Calculated properties

With rev-vdW-DF2//r²SCAN+rVV10, we obtain for Si(100)-(2×1) with one OH and one H on each dimer (OH all on the same side of the row) and adsorbed CH4 (coverage 0.85 per nm², intact) (remark: not checked against measurements) an energy of adsorption, negative when adsorption is favorable of -0.12 eV.
With optB88-vdW//rev-vdW-DF2, we obtain for C2H2_ad on the NiAl(110) facet terminated by both Al and Ni and already bearing I adatoms at an areal density of 3.2 nm⁻² (0.94 nm² cell) (remark: the same calculation in rev-vdW-DF2 missed its lab check on clean surfaces) an Ead (negative = bound) of -2.18 eV and a shift in adsorption energy vs. the clean surface (positive if weaker) of -0.11 eV.